Task: estimate the DFT-r2SCAN result for an O atom (bonded to 3 Ga; 2.49 Å from the defect) at an O vacancy holding one H (charge +1; as H on metal; the missing O was bonded to 4 Ga; nearest metals Ga at 1.8 Å, Ga at 2.0 Å, Ga at 2.2 Å, Ga at 2.2 Å and Ga at 3.3 Å) in amorphous In-Ga oxide (In:Ga = 1:2) (remark: such values missed their lab check; a learned potential made the glass).
Answer: nuclear quadrupole coupling constant C_Q of ¹⁷O 6.29 MHz and EFG asymmetry parameter η 0.06

Q: What does DFT-HSE06 give for the complex formed by F substituting for O and Ge substituting for Si (FO–GeSi) in quartz (silica) (space group #154) (charge 0, spin 1/2, about C1 symmetry, nucleus: O with 1 Si at 1.62 Å and 1 Ge at 1.76 Å, 1.76 Å from the atom with the most spin, mean of 2 alike)?
A: The p-projected spin magnetization within the atom's PAW sphere is 0.088 electrons.

Task: estimate the HSE06-D3(BJ)//r2SCAN+rVV10 with a CCSD(T) cluster correction result for the etch step (*Si)3Si(OH) + H2O(g) + H2O(g) → (*Si)2Si(OH)2 + *SiH + H2O(g) (H2O breaking the Si-Si back bond, with a second H2O as the proton's relay) on hydrogen-terminated silicon (111) with one Si-H bond per top-layer atom (1.15 nm² surface cell) (remark: r2SCAN+rVV10 missed its lab check on barriers).
Answer: intrinsic activation barrier (referenced to the adsorbed reactants) 2.82 eV, transition-state energy relative to the separated reactants 2.06 eV and backward barrier from the surface-bound products 2.30 eV

Q: What does HSE06 ΔSCF on r2SCAN+rVV10 geometries give for a surface O atom (bonded to 2 H and Hf; donating an H bond to Cl, donating an H bond to O; 1.1 Å below the adsorbate-free surface's top heavy atom) beside intact adsorbed MoOCl4 on amorphous HfO2 with 6.7 OH groups/nm² (coverage = 0.84/nm2) (remark: its lab check passed, but had no case like this; one small patch, and a learned potential made the glass; at best metastable, as a reacted form is lower; a bond of the surface opens)?
A: The O 1s BE (vs. E_vac of the adsorbate-free surface, one-point calibration to experiment) is 537.51 eV and the EB(O 1s) − EB(substrate O 1s) is 3.16 eV.

Q: What does ωB97M-V with measured sublimation enthalpies give for the reaction 1/2 [RhCl(CO)2]2(g) + 1/2 H2(g) → Rh(s) + 2 CO(g) + HCl(g) (remark: this method missed its lab check)?
A: The enthalpy of reaction at 298 K is 0.52 eV.

Task: estimate the LAK result for the oxygen vacancy in an orthorhombic Hf0.5Zr0.5O2 capacitor with TiN(111) electrodes and 5.6 additional oxygen atoms per nm² (o-Hf0.5Zr0.5O2, interface 2, distance to outer electrode plane 8.8 Å, first shell 1 Hf + 2 Zr, 6.3×10¹³/cm²) (remark: one site in one model).
Answer: electron transfer to the electrode from the defect (QTAIM/Bader), number of electrons 0.00

Task: estimate the rev-vdW-DF2 result for dissociation of adsorbed (CH3)3CNH into (CH3)3CN* and H* on Al-terminated Al3Ta(110) (remark: not checked against measurements).
Answer: ΔE_rxn (species adsorbed separately) 0.34 eV

Q: What does r2SCAN + Boltzmann transport with a constant relaxation time give for Pd13Tl9 (space group P-3m1) (r2SCAN structure) (remark: this method missed its lab check on Hall coefficients for a constant mean free path; a component's sign depends on the scattering that is assumed)?
A: The initial slope dρ_H/dB of the ordinary Hall resistivity for B ∥ a at 295 K (negative if electron-like) is -5.59 ×10⁻¹⁰ m³/C, the ordinary weak-field Hall coefficient at 295 K with the field along the c axis (negative for electron-like carriers) is -0.808 ×10⁻¹⁰ m³/C and the orientationally averaged weak-field ordinary Hall coefficient at 295 K is -4.00 ×10⁻¹⁰ m³/C.

Q: What does r2SCAN+rVV10 give for a freestanding (100)-oriented rutile SnO2 (P42/mnm) film 6 cation layers thick (clean film held at +2% biaxial lattice strain) (remark: this method missed its lab check)?
A: The percentage change from bulk in the separation of cation layers 1 and 2 (labelled from the surface inwards, mean of upper and lower faces) is 1.8 %, the percentage change from bulk in the separation of cation layers 2 and 3 (labelled from the surface inwards, mean of upper and lower faces) is 0.1 % and the percentage change from bulk in the separation of cation layers 3 and 4 (labelled from the surface inwards, mean of upper and lower faces) is 0.2 %.

Task: estimate the LAK on r2SCAN geometries result for an In atom (with a share of the trapped electrons; neighbours O at 2.08, 2.16 and 2.18 Å; nearest metal Ga at 2.69 Å; 3.93 Å from the defect) at interstitial H (charge -1; as a hydroxyl; nearest metals In at 2.4 Å, In at 2.5 Å, In at 2.9 Å, Ga at 2.9 Å and Ga at 3.3 Å) in amorphous multicomponent oxide with In, Ga and Zn cations in a mole ratio of 3:1:1 (remark: such values missed their lab check, which had only other elements; a learned potential made the glass; metals trap two of the electrons, and in HSE06 such forms are almost never as stable as charge +1).
Answer: ¹¹⁵In nuclear quadrupole coupling constant (C_Q) -294 MHz and EFG asymmetry parameter η 0.73

Q: What does r2SCAN+rVV10 give for a tetragonal BaTiO3(001) film (space group P4mm) between two short-circuited RuO2-terminated SrRuO3(001) electrodes (ferroelectric thickness 17 cation layers, BaO terminal planes, -1% strain along both in-plane axes, cubic perovskite SrRuO3 contacts strained to match the film, abrupt interfaces, one domain, first layer next to the electrode that P points away from) (remark: not checked against measurements)?
A: The PDOS of cation plane 1 at the Fermi level is 0.022 per eV per cation, the PDOS of cation plane 2 at the Fermi level is 0.015 per eV per cation, the PDOS of cation plane 3 at the Fermi level is 0.00071 per eV per cation, the PDOS of cation plane 4 at the Fermi level is 0.00040 per eV per cation, the PDOS of cation plane 5 at the Fermi level is 1e-05 per eV per cation and the PDOS of cation plane 6 at the Fermi level is 1.6e-05 per eV per cation.

Task: estimate the HSE06-D3//r2SCAN+rVV10 result for Mo(CO)6 adsorbate on a bare β-Ga2O3(010) slab (adsorbed as the whole molecule, 0.73 per square nanometre) (remark: not checked against measurements; the surface is metastable, as it has a lower form).
Answer: E_ads (negative for stable adsorption) -1.67 eV

Task: estimate the harmonic transition-state theory on r2SCAN+rVV10//rev-vdW-DF2 result for *CH3CHCH3 → *CH3CCH3 + *H over W(110) (remark: the same calculation in rev-vdW-DF2 missed its lab check on barriers).
Answer: log10 of the forward rate constant in s⁻¹ at 200 °C 11.0, log10 of the forward rate constant in s⁻¹ at 300 °C 11.3, log10 of the forward rate constant in s⁻¹ at 400 °C 11.6 and log10 kb (s⁻¹ per site, unit coverages) at 300 °C 4.3

Q: What does rev-vdW-DF2 give for solid Cu(C7H11N2)(C5H12Si) (C7H11N2 has SMILES CC([NH-])=CC1=NCCC1, C5H12Si has SMILES C=C[Si](C)(C)C) (molecular crystal, space group P21/c, 4 formula units per primitive cell) (remark: this method missed its lab check on differences between like compounds; melting and decomposition are ignored; this method overstates metal-organics' vapor pressures, on average over tenfold; this functional's sublimation energies depend on the pseudopotentials)?
A: The common logarithm of the equilibrium vapor pressure in Pa at 25 °C is -1.7, the common logarithm of the equilibrium vapor pressure in Pa at 50 °C is -0.2, the common logarithm of the equilibrium vapor pressure in Pa at 100 °C is 2.1, the common logarithm of the equilibrium vapor pressure in Pa at 150 °C is 3.9 and the sublimation temperature at 1 Torr vapor pressure is 373 K.

Q: What does optB88-vdW//r2SCAN+rVV10 give for the reaction Hf(NMe2)4 → Hf(NMe2)3* + NMe2* (Hf(NMe2)4 = tetrakis(dimethylamido)hafnium) at a full inhibitor layer of acetylacetone (enol) (bound by Hacac → C5H7O2* + ½ H2; 2.5 per nm²), less one molecule per cell, on bare Ru(0001) (1.57 nm² cell) (remark: not checked against measurements; other bonds change too; the inhibitors move aside, over an unknown barrier)?
A: The final-state energy with products adsorbed, relative to reactants at infinite separation is 0.04 eV.

Q: What does HSE06-D3(BJ)//r2SCAN+rVV10 give for a neutral C atom on Si's site in clean Si(001)-2×1 capped by two atomic layers of Ge (2.36 nm² surface cell) (remark: r2SCAN+rVV10 missed its lab check)?
A: The E_seg, 9th → 3rd layer, between dimer rows (negative if favorable) is 0.38 eV, the third-layer segregation energy under a dimer row, referenced to the ninth layer, negative if favourable is -0.35 eV, the energy of the atom in the fourth layer between the dimer rows relative to the ninth layer is 0.08 eV, the fourth-layer segregation energy under a dimer row, referenced to the ninth layer, negative if favourable is -0.54 eV and the segregation energy from the ninth to the sixth atomic layer, negative if favourable is -0.06 eV.

Task: estimate the RPBE ΔSCF on r2SCAN+rVV10 geometries result for a C atom (bonded to H, 2 C and Ru, and to Ti of the surface) of intact adsorbed (benzene)(1,3-cyclohexadiene)ruthenium on bare TiN(100) (coverage 0.86 per nm²) (remark: not checked against measurements; partly dissociated, with a bond stretched by over 18%).
Answer: core-level C 1s binding-energy shift (relative to C bonded to H, 2 C and Ru in gaseous Ru(C6H6)(chd), 1.42, 1.43 and 2.13 Å from its heavy neighbours, after adding the adsorbate-free surface's work function) -2.08 eV

Task: estimate the B2GP-PLYP-D3(BJ)//ωB97X-D3(BJ) result for the gas-phase dissociative ionization e⁻ + TiCp(NMe2) → TiCp⁺ + NMe2 + 2 e⁻ (remark: not checked against measurements).
Answer: 0 K thermochemical limit for the reaction 9.22 eV

Task: estimate the DLPNO-CCSD(T)/CBS//B3LYP-D4 plus ωB97M-V/SMD solvation result for the aqueous reaction with reactants HF and Zr(OH)3(NHZrF3) and products ZrF4 and Zr(OH)3(NH2) (pure water as a continuum only, non-dissociated solutes at 1 mol/L) (remark: checked against only a few measurements; the continuum hydrates HF too weakly).
Answer: free-energy change ΔG from reactants to products at 25 °C -118.6 kJ/mol

Q: What does DFT-r2SCAN give for an O atom (bonded to 1 In and 2 Ga; 2.88 Å from the defect) at interstitial H (charge -1; as H on metal; nearest metals In at 1.7 Å, Zn at 1.9 Å, Ga at 2.3 Å, Ga at 2.9 Å and In at 3.3 Å) in amorphous multicomponent oxide with In, Ga and Zn cations in a mole ratio of 1:3:2 (remark: not checked against measurements; a learned potential made the glass; usually not the lowest form at this charge; without the cell's charged background, about 0.2 eV higher per unit of positive charge; with the core hole its sign may differ)?
A: The initial-state O 1s binding energy relative to the average for oxygen in the defect-free film is 0.16 eV and the ΔEB(O 1s, initial state) with respect to the same site in the defect-free cell is -0.01 eV.

Q: What does DFT-r2SCAN give for 1/3[11-20](0001) slip in Ti2AlN (space group #194) (interlayer distance across the slip plane: 2.24 Å) (remark: not checked against measurements)?
A: The γus (normal and lateral relaxation) is 964 mJ/m² and the fractional slip displacement at the energy maximum, with lateral as well as normal relaxation is 0.37.

Task: estimate the HSE06 + Boltzmann transport with a constant mean free path result for pyrite-type copper ditelluride (after r2SCAN structural relaxation) (remark: the same calculation in r2SCAN missed its lab check).
Answer: apparent charge-carrier density from the modulus of the mean Hall constant at 295 K 3.36 ×10²² cm⁻³ and μH(295 K) per nm of mean free path 0.959 cm² V⁻¹ s⁻¹

Q: What does HSE06 on r2SCAN geometries give for a Ga atom (bonded to 4 O; to 5 O without the defect; 2.48 Å from the defect) at an O vacancy holding one H (charge +1; as H on metal; the missing O was bonded to 1 In and 3 Ga; nearest metals Ga at 1.8 Å, In at 2.0 Å, Ga at 2.5 Å, Ga at 2.7 Å and Ga at 3.0 Å) in In-Ga-O in the amorphous phase (In:Ga at. ratio 1:1) (remark: such values missed their lab check; a learned potential made the glass)?
A: The quadrupole interaction constant C_Q of the ⁷¹Ga nucleus is -14.2 MHz.

Task: estimate the PBE0-D3(BJ)//ωB97X-D3(BJ) result for dissociative electron ionisation of an isolated InFCl2 molecule giving neutral InFCl, Cl⁺ and 2 outgoing electrons (remark: not checked against measurements).
Answer: 0 K thermochemical limit for the reaction 16.53 eV